DFT results

At the PET-OMat-S (machine-learned potential) level, Ru7Al2 (No. 164) shows an elastic stiffness coefficient c44 of 74.01 GPa, a Poisson's ratio from the Hill-averaged bulk and shear moduli of 0.327, a polycrystalline longitudinal elastic wave velocity vl of 5.985 km/s, a transverse elastic wave velocity in the polycrystal of 3.034 km/s and an elastic Debye temperature θD of 419.9 K. At the r2SCAN level, Hg2ZnSeTe2 (P3m1) (at 4 GPa) (remark: doubtful) shows an extinction coefficient at 589 nm of 0.876. At the r2SCAN level, Ba2CuO3 (Immm) shows a longest Cu bond length in the first coordination shell of 2.058 angstrom. At the r2SCAN level, Fe2Pt5Zn (No. 139) (AFM, alternating (001) planes) shows a cell volume per atom of 14 A^3/atom. According to r2SCAN, IrNiSi (No. 129) (external pressure of 1.5 GPa) has a cell volume per atom of 12 A^3/atom. According to PET-OMAD-S (machine-learned potential), CuGe2P3 (No. 44) has a ΔEf of -0.1 eV atom⁻¹. According to evGW@r²SCAN, CsAlAsH (P3m1) (+0.8% biaxial strain in the (0001) plane) has a calculated VBM–CBM gap of 3.4 eV. At the PBEsol0 level, Pb4SSeTe2 (Imma) (+4.5% shear strain between [010] and [001]) shows a calculated Eg (direct) of 1.250 eV. At the PBEsol level, AgZnIn2 (No. 166) ((0001)-plane biaxial strain: -2.4%) shows a calculated VBM–CBM gap of 0.0 eV. At the r2SCAN level, HfSiC2 (R3m) (+0.75% uniaxial strain along [0001]) shows a median photon energy hν for optical transitions of 4.872 eV, an E_strain of 0.789 meV atom⁻¹ and a uniaxial stress σ (positive in tension) of 2.635 GPa. At the r2SCAN level, FeIr4Ni2Pd (No. 6) shows a crystal density of 16.24 g/cm^3, an avg. NN distance rNN of 2.609 angstrom, a lattice parameter along the a axis of 4.576 angstrom, a b lattice parameter of 2.701 angstrom, a c-axis lattice parameter of 8.859 angstrom and an interaxial angle β in the conventional cell of 101.7 degrees. At the r2SCAN level, Mn2B2Sn (No. 65) shows a net magnetization of 0.8 μB per atom. According to WC, Cu6Pd2BiSb (No. 187) (in the Cu6In2BiSb lattice) has a calculated VBM–CBM gap of 0.0 eV. At the TPSS level, Sn3S4Te2 (P-3m1) (remark: doubtful: it includes the strain energy of another functional's geometry) shows a ΔEf of -0.3 eV atom⁻¹. At the HSE06 level, Si2H7NS (No. 9) (remark: doubtful) shows a mh* (harmonic average over directions) of 1.702 m_0. According to r2SCAN, CaPt2GaPb (P4/nmm) (-0.8% biaxial strain in the (001) plane) has a density of electronic states g(E) within roughly 0.2 eV on either side of the Fermi level of 0.459 states/eV per atom and a direction-averaged in-plane stress σip (positive for tension) of -0.518 GPa. According to HSE06, PtNi7 (No. 187) (+1.5% axial strain in the [11-20] direction) (remark: doubtful: the cell isn't fully relaxed) has a density of electronic states g(E) within roughly 0.2 eV on either side of the Fermi level of 0.272 states/eV per atom, a DOS spin polarization near EF of -23.20 %, a highest spin moment of any atom of 1.110 Bohr magnetons, an E_strain of -24.14 meV atom⁻¹ and a uniaxial stress σ (positive in tension) of 1.938 GPa. According to r2SCAN, RbRh3O6 (No. 12) (in the RbCo3O6 lattice) has a net magnetization of 0.2 μB per atom. According to LDA, Mg3Pt4Ga (P4/mmm) has a calculated VBM–CBM gap of 0.0 eV. At the PBEsol level, ZrO2 (Pca21) (+4.5% shear strain between [010] and [100]) (remark: doubtful) shows an average electron effective mass of 1.77 m_0. According to RPA@r²SCAN, Ti3N (No. 182) has a ΔEf of -1.0 eV atom⁻¹. According to rev-vdW-DF2, TaNO2F6 (No. 12) has a cell volume per atom of 14 A^3/atom. According to r²SCAN+D3(BJ), ZrSeS4 (No. 10) has a cell volume per atom of 22 A^3/atom. At the r2SCAN level, ordered Hf2In0.5Ga0.5 (No. 65) (+1.2% axial strain in the [010] direction) shows a density of electronic states g(E) within roughly 0.2 eV on either side of the Fermi level of 0.356 states/eV per atom, an E_strain of 0.538 meV atom⁻¹ and a uniaxial stress σ (positive in tension) of 0.541 GPa.